First-principles data

formula & symmetry & functional & remark & net magnetization [μB/atom] \\
\hline
TiIrCoPt & F-43m, cubic & LDA & - & 0.27 \\
Rb2MnBr4 & I4/mmm, tetragonal & HSE06 & not the ground state & 0.71 \\